Simulation summary

formula & symmetry & case & theory & atomic volume [Å^3/atom] \\
\hline
CoPdB2 & Pmc21 & 1 + 1 superlattice & hybrid DFT (HSE06) & 9.0 \\
orthorhombic CaMgSn$_2$O$_6$ & Amm2, #38 & SL with (m, n) = (1, 1) & DFT-PBEsol & 11.5 \\